Computed values

r²SCAN ΔSCF on r²SCAN+rVV10 geometries run on β-Si3N4(0001) with 6.0 NH2 and 6.0 NH per nm², surface N atom (bonded to 2 H, and to C of the adsorbate; 1.8 Å above the adsorbate-free surface's top heavy atom) beside reacted HCHO (turned into CH4NO (with NH2 from the slab, on Si)), coverage 0.67 per nm² (remark: its lab check passed, but had no case like this; other products may be lower) finished: N 1s binding energy (referenced to the vacuum level of the adsorbate-free surface, calibrated to one measured line) = 403.30 eV, N 1s binding energy shift relative to the substrate peak = 2.88 eV, N 1s CLS in the initial-state approximation, relative to the substrate peak = 1.36 eV, final-state component of the N 1s CLS (referenced to the substrate line) = 1.52 eV
GGA-PBEsol run on Si₀.₅Ge₀.₅(100)-(2×1) at 1 ML H coverage (one H on each dimer atom), band of the Ge-H stretch of GeH bonded to Ge and two Si (one mode per cell) at the reacting site before the step Si-H* + MoO2Cl2 → Si-MoO2Cl* + HCl, cell area 1.2 nm² (remark: not checked against measurements; one random arrangement of the alloy) finished: out-of-plane IR intensity per cell = 14 km/mol
r²SCAN ΔSCF on r²SCAN+rVV10 geometries run on clean InP(110) surface, Xe atom (no bond to the surface) of reacted XeF2 (split into Xe (with no bond to the surface), F (on P) and F (on In)), adsorbed at a surface density of 0.68 × 10¹⁴ per cm² (remark: its lab check passed, but had no case like this; other products may be lower) finished: Xe 3d5/2 binding energy (referenced to the vacuum level of the adsorbate-free surface, calibrated to one measured line) = 675.34 eV
DFT-LDA run on wurtzite GaN co-doped with Li (2.08% of cation sites) and Ti (4.17% of cation sites), zero external stress, random alloy modelled by one Ga₄₅Ti₂LiN₄₈ SQS (remark: not checked against measurements) finished: thickness coupling coefficient kt² = 1.9 %
r²SCAN run on amorphous In-Ga-Zn-O (In:Ga:Zn = 1:1:2), 11 O atoms (those within 4 Å of the defect) at an O vacancy holding one H (charge -1; as H on metal; the missing O was bonded to 1 Ga and 2 Zn; nearest metals Ga at 1.8 Å, Zn at 2.0 Å, Zn at 2.6 Å, Zn at 3.2 Å and Zn at 3.7 Å) (remark: not checked against measurements; a learned potential made the glass; it may ionize in a larger cell; metals trap two of the electrons, and in HSE06 such forms are almost never as stable as charge +1; includes a lasting rearrangement of the glass; without the cell's charged background, about 0.2 eV higher per unit of positive charge) finished: mean O 1s binding energy shift in the initial-state approximation, relative to the same atoms without the defect = 0.18 eV
DD-PBE0 on HSE06 geometries run on α-quartz silica, C_O–As_Si, charge 0, spin 1/2, about C1 symmetry, nucleus: Si with 3 O at 1.60 to 1.63 Å and 1 C at 1.85 Å, 1.85 Å from the atom with the most spin finished: spin-up minus spin-down electron count in the atom's Voronoi cell = 0.023 electrons
r²SCAN+rVV10 run on free-standing (110)-cut slab of CaF₂-type CeO₂ (Fm-3m) containing 8 cation planes, adsorbate-free (remark: not checked against measurements; the k-mesh can miss a band edge) finished: VBM depth below the mean vacuum level of the two faces = 5.10 eV, E_vac − E_CBM averaged over both faces = 3.31 eV, calculated energy gap (counting any surface states) = 1.79 eV
ωB97X-D3(BJ) run on gaseous FeI(CO)⁺, quintet, cation of: carbonyliodoiron finished: Hirshfeld atomic charge of Fe = 0.62 e, Hirshfeld atomic charge of I = 0.07 e, carbonyl ligand Hirshfeld charge q(CO) = 0.32 e, net Hirshfeld spin population at the Fe site = 3.65, net Hirshfeld spin population at the I site = 0.29, Hirshfeld Nα − Nβ for the carbonyl ligand = 0.05